We ran HSE on 4H hexagonal Ag ((0001) biaxial strain, ε = +2%) and found that its density of states within about 0.2 eV of the Fermi level is 0.246 states/eV per atom, its mean Fermi velocity is 14.65 10⁵ m/s and its mean in-plane stress, positive in tension is 2.912 GPa.

We ran r2SCAN+rVV10+SOC on HfMoPtS$_{6}$ [P3m1] and found that its formation energy is -1.00 eV per atom.

We ran r²SCAN on AgPt [P4/nmm] (on the lattice of RuPt) and found that its resistivity at 300 K is 5.6 μΩ cm.

When BrCl$_{3}$CsOV [P1] ((100) biaxial strain, ε = -1%) is calculated with N12-SX, the theoretical band gap is 2.16 eV.